surface step WF* + H* → W* + HF* on a W(110) surface
functional: rev-vdW-DF2
remark: this method puts whole depositions too far uphill
reaction energy (each species adsorbed separately): 2.24 eV

bare Cu(111), reaction [C4H9S]* + MoCl5 → Cl* + [C4H9S]MoCl4 at a full inhibitor layer of butanethiol (bound by BuSH → C4H9S* + ½ H2; 6.1 per nm²), less one molecule per cell,, 1.48 nm² cell
functional: rev-vdW-DF2//r²SCAN+rVV10
remark: not checked against measurements
reaction energy (from the separated reactants to the separated products): -0.24 eV

*SiClCH₃ → *SiCH₃ + *Cl on the Ni/Si-terminated NiSi(111) facet
functional: rev-vdW-DF2
remark: not checked against measurements
reaction energy (each species adsorbed separately): -0.85 eV

SiHN(C(CH₃)(NCH(CH₃)₂))(CH(CH₃)₂)* → SiN(C(CH₃)(NCH(CH₃)₂))(CH(CH₃)₂)* + H* on Si-terminated CoSi₂(111)
functional: RPBE//rev-vdW-DF2
remark: not checked against measurements
reaction energy (each species adsorbed separately): -0.89 eV

surface reaction MoO(OH)_ads → MoO_ads + OH_ads over Mo(321)
functional: RPBE//rev-vdW-DF2
remark: this method puts whole depositions too far uphill
reaction energy (each species adsorbed separately): -0.57 eV

a-HfSiO₄, reaction Hf-O + HCl → Hf-Cl + H-O of one molecule with one Hf-O bond, for a single site chosen for its low-energy transition state, bond length 2 Å, the Hf under attack bound to 6 O and the departing O to 1 Si and 1 Hf at 164° to that bond
functional: r²SCAN on r²SCAN+rVV10 geometries
remark: the same calculation in r2SCAN+rVV10 missed its lab check on reaction energies; a learned potential made the glass; other bonds change too; the search is unsure in glasses with a metal; the molecule falls apart with no barrier; the attacked bond doesn't fully break
reaction energy (from the free gas and the empty glass, negative if favourable): -0.65 eV

reaction Rh(C2H4)(acac)* → Rh(acac)* + C2H4* on Rh(111), acac: acetylacetonate
functional: r²SCAN+rVV10//rev-vdW-DF2
remark: this method puts whole depositions too far uphill; the slab's lower magnetic state isn't used
reaction energy (each species adsorbed separately): 0.32 eV

decomposition of surface-bound SiH₂F to surface-bound SiH₂ and fluorine adatom on Ru(0001)
functional: RPBE//rev-vdW-DF2
remark: not checked against measurements
reaction energy (each species adsorbed separately): 1.19 eV

amorphous SiO2 with 4.1 OH per nm², reaction [C2F3O2]* + Hf(NMe2)4 → NMe2* + [C2F3O2]Hf(NMe2)3 (Hf(NMe2)4 = tetrakis(dimethylamido)hafnium) at a full inhibitor layer of CF3COOH (bound by CF3COOH + OH* → C2O2F3* + H2O; 3.4 per nm²), less one molecule per cell,, 1.45 nm² cell
functional: HSE06-D3(BJ)//r²SCAN+rVV10
remark: not checked against measurements; one patch of a glass that a learned potential made; the separated products may be too high; the slab has a lower form
reaction energy (from the separated reactants to the separated products): -0.84 eV

Si(111) with one H bonded to every outermost Si atom, etch step (*Si)GeHF2 → *SiF + GeHF(g) (GeHF leaving), periodic surface cell, 1.15 nm² in area
functional: ωB97M-V//r²SCAN+rVV10 with a CCSD(T) cluster correction
remark: r2SCAN+rVV10 missed its lab check on desorption
reaction energy (to the separated products): 1.09 eV

decomposition of MoONCl* to MoOCl* + N* on the Mo/N-terminated (001) surface of β-Mo₂N
functional: optB88-vdW//rev-vdW-DF2
remark: this method puts whole depositions too far uphill
reaction energy (each species adsorbed separately): -0.24 eV

reaction CH₃NC(CH₂)NCH₂* → CH₃NCCH₂* + CH₂N* on Si-terminated MnP-type RhSi(011) (axes b < a < c)
functional: r²SCAN+rVV10//rev-vdW-DF2
remark: not checked against measurements
reaction energy (each species adsorbed separately): 0.05 eV

bare TiN(100), reaction [C5H7O2]* + WF6 → F* + [C5H7O2]WF5* at a full inhibitor layer of acetylacetone (enol) (bound by Hacac → C5H7O2* + ½ H2; 3.4 per nm²), less one molecule per cell,, 1.78 nm² cell
functional: rev-vdW-DF2//r²SCAN+rVV10
remark: not checked against measurements; other bonds change too
reaction energy (from the separated reactants to the adsorbed products): -2.52 eV

amorphous SiBCN with 8% H (modelled as Si28B24N54C8H10), reaction B-C + H2O → B-OH + H-C of one molecule with one B-C bond, mean over 3 typical bonds
functional: r²SCAN on r²SCAN+rVV10 geometries
remark: the same calculation in r2SCAN+rVV10 missed its lab check on reaction energies; the glass is a bond-switching model; this glass's gap and easiest reactions may be those of defects; many such bonds gave no path
reaction energy (from the free gas and the empty glass, negative if favourable): -0.09 eV

hydrogenated amorphous silicon carbon nitride (SiCN:H) with 39 at.% H (model composition Si₃₆N₂₂C₂₈H₅₄), reaction Si-CH3 + HF → Si-F + CH4 of one molecule with one Si-CH3 bond, 3 typical bonds, averaged
functional: r²SCAN on r²SCAN+rVV10 geometries
remark: the same calculation in r2SCAN+rVV10 missed its lab check on reaction energies; the glass is a bond-switching model
reaction energy (from the free gas and the empty glass, with the by-product removed to the gas, negative if favourable): -1.82 eV

amorphous MoO₃ surface bearing 4.1 OH groups per square nanometer, a model of the native oxide on Mo metal, reaction O-[C3H9Si]* + Hf(NMe2)4 → O-Hf(NMe2)3* + [C3H9Si]NMe2 (Hf(NMe2)4 = tetrakis(dimethylamido)hafnium) at a full inhibitor layer of (dimethylamino)trimethylsilane (bound by SiMe3(NMe2) + H* → SiC3H9* + C2H7N; 2.7 per nm²), less one molecule per cell,, 1.46 nm² of surface per supercell
functional: r²SCAN+rVV10
remark: not checked against measurements; a structure isn't fully relaxed; may be too low, as electrons probably enter the slab's coarsely sampled conduction band; one patch of a glass that a learned potential made
reaction energy (from the separated reactants to the separated products): -0.67 eV

the reaction CH2OH* → HCHO* + H* on Si-terminated tetragonal MoSi2(112)
functional: optB88-vdW//rev-vdW-DF2
remark: not checked against measurements
reaction energy (each species adsorbed separately): -0.69 eV

ligand loss on Ir(111) (Ir(acac)3* → Ir(acac)2* + acac*), acac: acetylacetonate
functional: rev-vdW-DF2
remark: this method puts whole depositions too far uphill
reaction energy (each species adsorbed separately): -1.01 eV

amorphous Si3N4 with 4.3 NH2 and 4.3 NH per nm², reaction Ru(tmm)(CO)3 → Ru(tmm)(CO)2* + CO (Ru(tmm)(CO)3 = tricarbonyl(trimethylenemethane)ruthenium) at a full inhibitor layer of CF3COOH (bound by CF3COOH + NH2* → C2O2F3* + NH3; 3.4 per nm²), less one molecule per cell,, 1.16 nm² cell
functional: rev-vdW-DF2//r²SCAN+rVV10
remark: not checked against measurements; its edge-sharing tetrahedra may be unusually reactive; one patch of a glass that a learned potential made; the slab has a lower form
reaction energy (from the separated reactants to the adsorbed products): 0.79 eV
reaction energy (from the separated reactants to the separated products): 0.92 eV

otherwise clean silicon (001)-(2×1) surface whose top atomic layer is germanium, reaction SiH3* → SiH2* + H* (decomposition of an adsorbed fragment; the group's H moves to a surface Ge atom that is three or more bonds from its site, and its Si atom bonds to a surface Ge atom that is two bonds from its site) at the two atoms of one dimer (Ge-SiH3 and Ge-H), slab model with a 2.36 nm² lateral cell
functional: HSE06-D3(BJ)//r²SCAN+rVV10
remark: not checked against measurements; a state with two lone dangling bonds may have a lower, spin-polarized form
reaction energy: 0.18 eV

non-crystalline SiOCN with 11 atom % H (represented by Si₄₀O₄₀N₁₈C₁₀H₁₄), reaction Si-C + H2O → Si-OH + H-C of one molecule with one Si-C bond, at one 1.88 Å bond picked as typical, with the attacked Si bonded to 2 O, 1 N and 1 C, and the leaving C to 4 Si at angles of 105°, 111° and 122° to the bond
functional: rev-vdW-DF2 on r²SCAN+rVV10 geometries
remark: the same calculation in r2SCAN+rVV10 missed its lab check on reaction energies; the glass is a bond-switching model; other bonds change too
reaction energy (from the free gas and the empty glass, negative if favourable): 0.01 eV

amorphous WO3 with 4.1 OH per nm² (a model of tungsten's native oxide), reaction MoCl5 → MoCl4* + Cl* at a full inhibitor layer of (dimethylamino)trimethylsilane (bound by SiMe3(NMe2) + H* → SiC3H9* + C2H7N; 2.7 per nm²), less one molecule per cell,, 1.46 nm² cell
functional: HSE06-D3(BJ)//r²SCAN+rVV10
remark: not checked against measurements; one patch of a glass that a learned potential made
reaction energy (from the separated reactants to the adsorbed products): -1.03 eV

*SiClF₂ → *SiF₂ + *Cl on C54-TiSi₂(111) (Si-terminated)
functional: RPBE//rev-vdW-DF2
remark: not checked against measurements
reaction energy (each species adsorbed separately): 0.23 eV

bare amorphous HfO2, reaction Hf(NMe2)4 → Hf(NMe2)3* + NMe2* (Hf(NMe2)4 = tetrakis(dimethylamido)hafnium), 1.19 nm² cell
functional: optB88-vdW//r²SCAN+rVV10
remark: not checked against measurements; one patch of a glass that a learned potential made; other bonds change too
reaction energy (from the separated reactants to the adsorbed products, with the surface annealed): -4.30 eV